GaN(0001) with NH3 on one quarter of the topmost Ga atoms and NH2 on all the others, band of the N-H stretch of hydrogen-bonded NH3 bonded to Ga (the 3rd highest in wavenumber of 3 such; 3 modes per cell), 1.0 nm² surface cell
functional: PBEsol
remark: the slab has an unscreened polarization field
harmonic band position averaged over modes with intensities as weights: 2834 1/cm